crystal, space group, system, functional, remark, result
Sn-doped polar orthorhombic ZrO2 (Pca2₁) with Sn on 6.25% of cation sites, -, "on a (001) polar-phase template at 0% epitaxial strain, in its own energetically favored orientation, one Zr30Sn2O64 quasirandom configuration", r2SCAN+rVV10, -, volume per cation site 33.90 Å³; mean in-plane stress (positive if tensile) 0.0 GPa
ordered In0.5Al0.5P, P-4m2, substitutional Sn impurity at the P site, r2SCAN with HSE06 band edges, a charge may not be stable; this method missed its lab check, transition level above valence band (+2/+1) 0.05 eV; transition level below conduction band (+2/+1) 2.21 eV